near-interface Al_Zn plus H in an a-Al2O3/a-InGaZn4O7 stack, within non-crystalline InGaZn4O7, 6.7 Å from interface no. 1 by HSE (remark: one site in one model; not checked against measurements) => E_reaction (passivation, H2 reservoir) at EF = E_midgap of amorphous InGaZn4O7, negative for exothermic -1.59 eV
Ge dangling bond (backed by three Ge) with added H near the interface of nitrided GeO2 on Ge(001), 0.9 Å from interface 1 on the Ge side by r²SCAN (remark: one site in one model; a lower structure may be missing; not checked against measurements) => energy of the passivation reaction with respect to free H2 molecules, for a Fermi level at the center of the Ge bandgap (negative values exothermic) -0.40 eV
W on In's site with added H near the interface of amorphous HfO2 on amorphous In3GaZn2O8, 6.6 Å into the amorphous In3GaZn2O8 from interface 1 by HSE (remark: one site in one model; not checked against measurements) => E_reaction (passivation, H2 reservoir) at EF = E_midgap of amorphous In3GaZn2O8, negative for exothermic -1.52 eV
an O dangling bond (backed by two Al) with added H near the interface of amorphous Al2O3 on monolayer MoS2, 1.8 Å into the amorphous Al2O3 from interface 1 by HSE06+D3(BJ) (remark: one site in one model; a lower structure may be missing; not checked against measurements) => passivation reaction energy (negative if exothermic) exchanging atoms with H2 molecules (Fermi level at mid-gap of monolayer MoS2) -2.13 eV
near-interface Si_Ga plus H in an a-HfO2/a-InGa3Zn2O8 stack, within non-crystalline InGa3Zn2O8, 3.0 Å from interface no. 1 by r²SCAN (remark: one site in one model; not checked against measurements) => E_reaction (passivation, H2 reservoir) at EF = E_midgap of amorphous InGa3Zn2O8, negative for exothermic -1.75 eV
near-interface Si_Ga plus H in an a-Al2O3/a-InGaZnO4 stack, within non-crystalline InGaZnO4, 2.1 Å from interface no. 1 by HSE (remark: one site in one model; not checked against measurements) => E_reaction (passivation, H2 reservoir) at EF = E_midgap of amorphous InGaZnO4, negative for exothermic -2.45 eV
dangling bond on oxygen bridging two hafnium atoms, with hydrogen introduced, near the interface of an amorphous HfO2 film on a single layer of WS2, within non-crystalline HfO2, 1.2 Å from interface no. 1 by HSE06+D3(BJ) (remark: one site in one model; a lower structure may be missing; not checked against measurements) => passivation reaction energy (negative if exothermic) exchanging atoms with H2 molecules (Fermi level at mid-gap of monolayer WS2) -1.84 eV
an As dangling bond (backed by two Ga and one In) with added H near the interface of Al2O3 on In0.5Ga0.5As(110), 1.0 Å into the In0.5Ga0.5As from interface 2, the lower (110) face of In0.5Ga0.5As against Al2O3 by HISS (remark: one site in one model; a lower structure may be missing; not checked against measurements) => reaction energy ΔE of passivation by atom exchange with H2 molecules, for a Fermi level in the middle of the In0.5Ga0.5As band gap (ΔE < 0 if exothermic) 0.13 eV
Ge dangling bond (backed by two Si and one Ge) with added H near the interface of SiO2 on relaxed Si0.75Ge0.25(001), 1.4 angstroms inside the Si0.75Ge0.25 from interface 1 by HSE (remark: one site in one model; a lower structure may be missing; this method missed its lab check) => reaction energy ΔE of passivation by atom exchange with H2 molecules, for a Fermi level in the middle of the Si0.75Ge0.25 band gap (ΔE < 0 if exothermic) -0.77 eV
Cu substituting for In, with extra H, close to the interface of amorphous Al2O3 with bixbyite-type In2O3(001), 3.7 Å from interface 1, on the bixbyite In2O3 side by HISS (remark: one site in one model; not checked against measurements) => defect passivation energy for atom exchange with H2 molecules at a mid-gap Fermi level in bixbyite-type In2O3 (negative when exothermic) -2.63 eV
Si vacancy with added H near the interface of HfO2/SiO2 on Si0.75Ge0.25(001) strained to Si, 3.1 Å into Si0.75Ge0.25 from interface 1 (top (001) face of Si0.75Ge0.25, in contact with SiO2) by HISS (remark: one site in one model; the defect moves or rebonds away from this site; an unsure charge correction; not checked against measurements) => reaction energy ΔE of passivation by atom exchange with H2 molecules, for a Fermi level in the middle of the Si0.75Ge0.25 band gap (ΔE < 0 if exothermic) -0.36 eV
Si₂N dangling-bond center near the Si(001)–Si3N4 interface after H addition, within non-crystalline Si3N4, 0.6 Å from interface no. 2 by r²SCAN (remark: one site in one model; a lower structure may be missing; not checked against measurements) => energy of the passivation reaction with respect to free H2 molecules, for a Fermi level at the center of the Si bandgap (negative values exothermic) -0.89 eV